Calculated properties

crystal  space group  functional  remark  top zone-centre optical mode [cm^-1]
PrPS4  I4_1/acd, #142  r²SCAN  without LO-TO splitting  591
Zn(N3)2  P2_1/c, #14  r2SCAN+rVV10  without LO-TO splitting  2278